Calculated properties

rev-vdW-DF2 predicts that the Ta2Al(001) surface in I4_1/amd (film thickness 12.9 Å) (remark: doubtful: it includes the strain energy of another functional's geometry) has a surface energy of 2.3 J/m².
PET-OMAD-S (machine-learned potential) gives the (110) surface of YAuAgAl in F-43m (4.8 Å film) a surface energy of 1.0 J/m².
SevenNet-l3i5 (machine-learned potential) predicts that the (11-20) surface of RuCuZn2 in R-3m (13.4 Å film) has a surface energy of 1.6 J/m².
DFT (PBEsol) gives the V2WMo2(0001) surface in R-3m (film thickness 8.9 Å) a surface energy of 3.4 J/m².